Simulation summary

Ba₂BiFeO₆ in Fm-3m, #225 was studied in r2SCAN+U, where its density equals 7.47 g/cm³.
ZnCoO₂ in Pmn2₁, #31 was studied in r2SCAN+U, where its density equals 5.46 g/cm³ and its energy above competing phases equals 4 meV/atom.